{"formula": "K2CdTe2", "sg": "Ibam", "xc": "PBE", "magnetic moment [μB per atom]": 0.00}
{"formula": "RbAgPd2F6", "sg": "R32", "case": "transition: Néel", "xc": "r2SCAN linear response", "Curie-Weiss temperature by linear response [K]": -848, "magnon bandwidth by linear response [meV]": 286, "magnon speed by linear response [km/s]": 107.6}